Simulation summary

Within AM05, a (110)-oriented slab of AsNZr2 (~8 Å thick ({100} of the parent cubic lattice)) is found to have a workfunction of 3.35 eV.

A (010)-oriented surface of AlAuCaSr (Amm2) (thickness t = 6.5 Å) was studied in PBEsol, where its workfunction equals 3.07 eV.

Within r2SCAN, the (11-20) surface of TaNb2VC2 (P3m1) (4.6 Å film) (remark: doubtful) is found to have a workfunction of 3.39 eV.

A (10-10)-oriented surface of GeMg2 (P-62m) (thickness t = 6.2 Å) was studied in HSE12, where its workfunction equals 3.98 eV.

Within HISS, a (10-10)-oriented surface of LaMgPd2 (R-3m) (thickness t = 7.8 Å) is found to have a workfunction of 3.02 eV.

Within r2SCAN, the (100) surface of Sr8Ag (I4/mmm) (6.8 Å film) is found to have a workfunction of 2.70 eV.

Within HSE06, the (0001) surface of BaPb3 (R-3m) (22.9 Å film) is found to have a workfunction of 3.07 eV.

A (001)-oriented surface of NiPt (I41/amd) (thickness t = 5.7 Å) was studied in LDA, where its workfunction equals 5.70 eV.

Within HISS, a (11-20)-oriented slab of Al2CaPt (film thickness ~9 Å, plane indexed on the ordered lattice) is found to have a workfunction of 3.96 eV.

Within MGGAC, a (0001)-oriented surface of Nb2W5 (R-3m) (thickness t = 19.3 Å) is found to have a workfunction of 4.32 eV.

Within r2SCAN+D3(BJ)-ATM, a (100)-oriented surface of SbSnTi (Fddd) (thickness t = 8.2 Å) is found to have a workfunction of 4.25 eV.

Within SG4, the (010) surface of V5Ru6Zn (Cmmm) (12.6 Å film) is found to have a workfunction of 4.78 eV.

A (001)-oriented surface of B12Hf (Fm-3m) (thickness t = 7.3 Å) was studied in HSE06, where its workfunction equals 5.47 eV.

The (100) surface of NbPt6Ni2 (C2/m) (22.0 Å film) was studied in HSE06, where its workfunction equals 5.08 eV.

A (110)-oriented surface of AgAu2InMg2Y3 (Amm2) (thickness t = 7.7 Å) was studied in PBEsol, where its workfunction equals 3.48 eV.

Within r2SCAN, a (110)-oriented surface of AuMgSr2 (P4/mmm) (thickness t = 8.1 Å) is found to have a workfunction of 2.55 eV.

A (11-20)-oriented surface of BaCuSr2 (R-3m) (thickness t = 4.3 Å) was studied in PBEsol, where its workfunction equals 2.57 eV.

A sheet of SnTiNb2S8 was studied in PBEsol, where its workfunction equals 5.82 eV.

The (10-11) surface of Ti2PdCu2Zn2 (R-3m) (10.8 Å film) was studied in HSE06 (remark: doubtful), where its workfunction equals 3.76 eV.

Within r2SCAN, a (101)-oriented surface of Mo3Nb2Ta (P4/mmm) (thickness t = 12.1 Å) is found to have a workfunction of 3.69 eV.

A (010)-oriented surface of In5Se (Cm) (thickness t = 5.8 Å) was studied in PBEsol, where its workfunction equals 4.03 eV.

Within PBEsol, a (001)-oriented surface of Br5Ce2 (P21/m) (thickness t = 13.4 Å) is found to have a workfunction of 4.10 eV.

Within rVV10, a (100)-oriented surface of Al2CaGa2 (P4/nmm) (thickness t = 8.6 Å) is found to have a workfunction of 4.05 eV.

Within r2SCAN+D3(BJ), a (010)-oriented surface of Ge2PdPt5Si (Amm2) (thickness t = 11.4 Å) is found to have a workfunction of 4.98 eV.

Within rVV10, a sheet of HfTa2Te6 (C2/m) (2 layers) is found to have a workfunction of 4.81 eV.

The (110) surface of TaWMoSi6 (I4mm) (9.1 Å film) was studied in PBEsol, where its workfunction equals 4.32 eV.

Within HSEsol+SOC, a (11-20)-oriented surface of Ag2BaCaZn2 (P-3m1) (thickness t = 7.0 Å) is found to have a workfunction of 3.08 eV.

Within r2SCAN, a (110)-oriented surface of Co5ScZr4 (P4/mmm) (thickness t = 8.9 Å) is found to have a workfunction of 3.93 eV.

Within MS-PBEl, a (100)-oriented surface of Ba2O (P4/nmm) (thickness t = 7.6 Å) is found to have a workfunction of 1.95 eV.

A (010)-oriented surface of CrRu2 (Pnma) (thickness t = 8.0 Å) was studied in N12, where its workfunction equals 4.53 eV.

A (100)-oriented slab of Ni3Sr2 (t ≈ 8 Å, outermost Sr atoms replaced with Ba) was studied in HSE06 (remark: doubtful: the cells may be in different spin or electronic states, so their differences needn't come from the stated change), where its workfunction equals 2.18 eV.

A (010)-oriented surface of IrPTe (Pmn21) (thickness t = 4.9 Å) was studied in SOGGA (remark: doubtful), where its workfunction equals 4.77 eV.